Simulation summary

Crystal; Space group; Case; Method; Remark; Result
amorphous SiO2 with a surface OH concentration of 4.1 per nm²; -; "reaction O-Si(OEt)3* + H2O → O-Si(OH)(OEt)2* + EtOH (co-reactant's ligand exchange; following O-H* + Si(OEt)4 → O-Si(OEt)3* + EtOH; the grafted Si is bonded to one O of the surface), surface cell area 1.45 nm²"; r2SCAN+rVV10; one patch of a glass that a learned potential made; "Si-O bond length of the newly formed bond in the product 1.64 Å; H-O bond length of the newly formed bond in the product 0.98 Å"
4H-carborundum; No. 186; As_Si–V_C, 4H polytype, charge 0, spin 1/2, on the hexagonal site of Si and the quasi-cubic site of C, about Cs symmetry, nucleus: As with 3 C at 1.97 to 2.01 Å, part of the defect, 3.07 Å from the atom with the most spin; DD-PBE0 on HSE06 geometries; -; "⁷⁵As nuclear quadrupole coupling constant -167 MHz; net spin within the atom's Voronoi cell 0.037 electrons"
rhombohedral IGZO; No. 160; Se_O, ordered structure, O site coordinated by 1 Ga and 3 Zn, neutral charge state; r2SCAN meta-GGA; -; Se displacement from the ideal lattice site 0.26 Å
HCl + Si(OH)4 → H2O + SiCl(OH)3 (in water); -; pure water as a continuum only, non-dissociated solutes at 1 mol/L; DLPNO-CCSD(T)/CBS//B3LYP-D4 plus ωB97M-V/SMD solvation; checked against only a few measurements; change in Gibbs energy on reaction at 25 °C 10.3 kJ mol⁻¹
antipolar orthorhombic (Pbca) Hf0.5Zr0.5O2 with Ca on 3.12% of the cation sites and compensating vacancies on 1.56% of the O sites; -; clamped to the polar phase's (111) plane at 0% biaxial strain, in its own lowest orientation, one quasi-random Zr16Hf15CaO63 cell; r2SCAN+rVV10; not checked against measurements; energy relative to the polar o-phase (Pca2_1) film -13.7 meV per formula unit
surface reaction RuCl4(ads) + Si(CH3)3(ads) → RuCl3(ads) + SiCl(CH3)3(ads) on Ru(0001); -; -; r2SCAN+rVV10//rev-vdW-DF2; "the same calculation in rev-vdW-DF2 missed its lab check; close to its periodic image, so may depend on the cell's size; the barrier may be too low, as DFT didn't follow the whole path; only an estimate, as no saddle converged"; transition-state energy relative to the separately adsorbed reactants 2.89 eV
slab model of the antipolar orthorhombic Pbca ZrO2 (100) surface (free-standing, 6 cation layers); -; indices referred to a 10.1 × 5.3 × 5.1 Å cell, in-plane lattice parameters optimized, as-cut areas used, clean surfaces; r2SCAN+rVV10; not checked against measurements; "specific surface energy (mean of both faces) 2.10 J/m²; ΔE vs. bulk monoclinic (P21/c) 606.1 meV per cation; E_rel of the parent crystal (reference: bulk monoclinic P21/c) 21.0 meV per cation; magnitude of the vacuum-level offset between the two faces 0.00 eV"
HfSiO4 with an amorphous structure; -; one triplet O2 molecule, static, min.-energy site, 1 cell, d(center–nearest atom) = 2.92 Å in pristine glass, min. contact d(O···O) = 2.89 Å; r2SCAN+rVV10; "a learned potential made the glass; the search can miss sites where the gas takes an electron or reacts"; "QTAIM charge of the molecule -0.02 e; molecular spin population as a fraction of that of the isolated molecule 0.99; separation of the bonded atoms in the molecule 1.225 Å; maximum host-atom displacement 0.04 Å; ΔE_strain of the amorphous host 0.01 eV"
TlCu2S2; I4/mmm; r2SCAN structure; r2SCAN + Boltzmann transport with a constant mean free path; "this method missed its lab check; so anisotropic that a polycrystal's value can lie far from the mean"; "Hall carrier concentration nH at 295 K (from the magnitude of the mean RH) 1.59 ×10²² cm⁻³; Hall mobility per nm of mean free path at 295 K 1.85 cm2/V·s"
Si dangling bond (backed by two Si and one O) with P in place of the Si near the interface of HfO2 on Si(001); -; interface 2 (lower Si(001) face in contact with HfO2), 0.6 Å into the Si; HSE06 hybrid DFT; one site in one model; "net spin moment, q = +1 1 μ_B; length of the shortest bond formed by the P atom, with O, charge state +1 1.576 Å; atomic charge of P in the intrinsic atomic orbital basis, charge state +1 0.61 e; largest Hirshfeld-projected spin on any one atom, an P atom, charge state +1 0.47 μ_B"
wurtzite AlN alloyed with Li and Ti at 8.33% and 16.7% of the cation sites, respectively; -; cell and ions relaxed to zero stress, single Al36Ti8Li4N48 SQS cell; HSE06 hybrid DFT; the same calculation in r2SCAN+rVV10 missed its lab check; "high-frequency dielectric constant perpendicular to the c axis 4.73; ε∞,∥ 4.97"
SiMe3(OH) adsorbed on Ir(111), with a quarter layer of O in fcc hollows (2×2); -; coverage 0.98 per nm², intact; rev-vdW-DF2; -; closest bonding distance of adsorbate O to surface Ir 2.22 Å
H loss from SiHCH3* to give SiCH3* and H* on Si-terminated C49-TiSi2(021) (a axis shortest, b axis longest); -; -; rev-vdW-DF2; -; "length of the breaking Si-H bond in the transition state 2.17 Å; magnitude of the imaginary vibrational wavenumber at the saddle point, slab kept rigid 643 1/cm; total net Bader charge of the adsorbed species in the TS geometry -0.36 e; zero-point energy correction to the forward activation energy -0.08 eV"
dissociative attachment of a free electron to IrF4 (gas phase, products IrF3⁻ and F); -; -; CCSD(T)//ωB97X-D3(BJ); "not checked against measurements; a ground state's spin is unsure"; thermodynamic energy threshold E_thr at 0 K 0.79 eV
Ga_Si defect 0.3 Å beneath the Ni/Si-terminated (111) surface of NiSi; -; lattice constants ordered b < a < c; rev-vdW-DF2; this method missed its lab check on pure metals; "energy change on replacing one silicon atom with gallium drawn from gaseous GaH3 less 3/2 H2, the removed atom going to solid silicon -1.63 eV; ΔE_seg (this site minus the equivalent site at 4.9 Å depth) -0.39 eV"
vapor-phase GaF3(CO) splitting into neutral GaF3 and CO fragments; -; -; B2GP-PLYP-D3(BJ)//ωB97X-D3(BJ); not checked against measurements; dissociation energy at 0 K 0.54 eV
breakdown of CCCCC already adsorbed on Al/Ir-terminated IrAl(110) into CCCC* and adsorbed C; -; -; harmonic transition-state theory on RPBE//rev-vdW-DF2; -; "log10(kf/s⁻¹) at 200 °C -9.9; log10(kf/s⁻¹) at 300 °C -5.9; log10(kf/s⁻¹) at 400 °C -3.2; base-10 logarithm of the per-site reverse rate constant in s⁻¹ at 300 °C and unit coverages 0.2"
polar orthorhombic (Pca21) Hf0.5Zr0.5O2 with Sc on 6.25% of the cation sites and compensating vacancies on 1.56% of the O sites; -; (001) film with εxx = εyy = -2% in the film plane, one Hf15Zr15Sc2O63 SQS supercell, homogeneous reversal via space group Pbcm, O atoms traversing the cation planes; DFT-LDA; not checked against measurements; "energy barrier to polarisation reversal, ΔEb 130.2 meV per formula unit; energy difference between the reversed and initial states at fixed dopant positions 2.2 meV per formula unit; Ps = ΔP/2 along the c axis 66.7 μC/cm2"
layered hexagonal GaN (layers constrained to be planar) doped with 12.5% Be on the cation sublattice and charge-compensated by 4.17% vacancies on the N sublattice; -; cell and ions relaxed to zero stress, single Ga42Be6N46 SQS cell; HSE06 on r2SCAN+rVV10 geometries; not checked against measurements; relative energy (wurtzite phase = 0) 450.1 meV per formula unit
clean (100)-oriented TiN surface; -; full inhibitor layer of trimethoxy(propyl)silane (bound by Si(nPr)(OMe)3 → SiC5H13O2* + CH3O*), surface cell area 1.78 nm², 1.7 molecules nm⁻²; r2SCAN+rVV10; "this method missed its lab check on layers' densities and losses; its electronic state is in doubt"; "layer-averaged reaction energy per molecule -1.92 eV; reaction energy for refilling the vacancy left by the most weakly bound molecule -1.81 eV"
hexagonal pentatitanium trisilicide; No. 193; Mo_i migration; optB86b-vdW on r2SCAN geometries; "not checked against measurements; a lower, disordered structure isn't counted"; energy cost of the true interstitial over the most stable form, where it replaces a host atom on its site 0.16 eV
C1 (CaF2-type) CoSi2 with Ta substituted on Si sites at the Σ11 (113)[1-10] symmetric tilt grain boundary; -; one impurity atom per 0.94 nm²; DFT (PBEsol); not checked against measurements; minimum segregation energy over all sites, relative to a substitutional site in bulk CoSi2 (negative if bound) -0.52 eV
polar orthorhombic ZrO2 (space group Pca2_1) with 3.12% of the cations replaced by Al and 3.12% by Ta; -; cell and ions relaxed to zero stress, single Zr30AlTaO64 SQS cell; r2SCAN+rVV10; not checked against measurements; "lattice parameter a 5.269 Å; unit-cell dimension along the b axis 5.042 Å; unit-cell parameter c 5.069 Å"
W(NtBu)2(NMe2)2 adsorbed on hydroxylated monoclinic HfO2(-111), with 2.3 terminal OH, 2.3 bridging OH and 2.3 H2O per nm²; -; associative (non-dissociative) adsorption at 0.57 nm⁻²; RPBE-D3//r2SCAN+rVV10; not checked against measurements; Ead (negative values indicate attraction to the surface) -1.08 eV